Computed values

formula; system; functional; remark; result
hydroxylated monoclinic HfO2(-111), with 2.3 terminal OH and 2.3 bridging OH per nm²; band of the bend of OH bonded to Hf (one mode per cell) at the reacting site before the step O-H* + MoOCl4 → O-MoOCl3* + HCl, 1.3 nm² cell; rev-vdW-DF2; "not checked against measurements; other bonds also changed, which the equation doesn't show"; per-cell infrared absorption intensity for light polarized normal to the surface 21 km/mol
Q³ α-cristobalite SiO2(101) surface (4.9 SiOH nm⁻²); "band of the Si-O stretch of O bonded to Hf and Si (mixed with the Hf-O stretch of O bonded to Hf and Si; one mode per cell) at the reacting site before the step O-HfCl3* + NH3 → O-HfCl2(NH2)* + HCl (earlier: HfCl4 binds at O-H and loses Cl as HCl), 1.6 nm² per periodic cell"; PBEsol; "not checked against measurements; rough, from few k-points"; per-cell infrared absorption intensity summed over x and y in the surface plane 210 km/mol
clean Si(001)-2×1; "band of the twist of BH2 bonded to Si and Sn (mixed with the bend of SiH bonded to B, two Si and Sn; one mode per cell) at the reacting site after the step BH3(g) → BH2* + H* (at the two atoms of one dimer (bare Si and bare Sn)), 2.4 nm² cell"; r2SCAN+rVV10; "not checked against measurements; the product may have lower forms"; per-cell infrared absorption intensity for light polarized normal to the surface 0.0 km/mol
amorphous InGaZnO4 surface carrying 6.9 × 10¹⁴ OH/cm²; "band of the C-C stretch of CH3 bonded to C (mixed with the rock of CH3 bonded to C; skeletal bend at C bonded to three C and N; the highest in wavenumber of 3 such; 2 modes per cell) at the reacting site before the step O-H* + O-SiH2(NHtBu)* → (O)2SiH2* + tBuNH2 (earlier: SiH2(NHtBu)2 binds at O-H and loses NHtBu as tBuNH2), 1.2 nm² per periodic cell"; r2SCAN+rVV10; "not checked against measurements; one small patch, and a learned potential made the glass"; per-cell infrared absorption intensity for light polarized normal to the surface 22 km/mol
(10-10)-oriented β-Si3N4 with 4.5 NH2 and 4.5 NH surface species per nm²; band of the antisymmetric N-H stretch of weakly hydrogen-bonded NH2 bonded to Si (one mode per cell) at the reacting site after the step N-H* + Hf(NMe2)4 → N-Hf(NMe2)3* + HNMe2, 1.3 nm² per periodic cell; r2SCAN+rVV10; "not checked against measurements; the product may have lower forms"; per-cell infrared absorption intensity for light polarized normal to the surface 0.5 km/mol
Ru(0001) with hcp-site O at one-quarter-monolayer coverage in a (2×2) arrangement; "band of the in-plane vibration of H bonded to three Ru (the lower in wavenumber of 2 such; one mode per cell) at the reacting site after the step Pt(MeCp)Me3 → C9H15Pt* + H* (Pt(MeCp)Me3 dissociates at a C-H bond of the ring's methyl), 1.0 nm² per periodic cell"; rev-vdW-DF2; "not checked against measurements; the product may have lower forms"; per-cell infrared absorption intensity for light polarized normal to the surface 0.1 km/mol
clean Ir(111); band of the antisymmetric C-H stretch of CH2 bonded to C and Ir (one mode per cell) at the reacting site after the step Pt(MeCp)Me3 → C9H15Pt* + H* (Pt(MeCp)Me3 dissociates at a C-H bond of the ring's methyl), 1.0 nm² per periodic cell; r2SCAN+rVV10; "not checked against measurements; the product may have lower forms"; per-cell infrared absorption intensity for light polarized normal to the surface 0.1 km/mol
hydroxylated α-Al2O3(0001) (15.3 bridging OH/nm²); band of the symmetric C-H stretch of CH3 bonded to O (2 modes per cell) at the reacting site after the step O-H* + SiPh(OMe)3 → O-SiPh(OMe)2* + MeOH, 1.4 nm² per periodic cell; rev-vdW-DF2; "not checked against measurements; the product may have lower forms"; per-cell infrared absorption intensity for light polarized normal to the surface 53 km/mol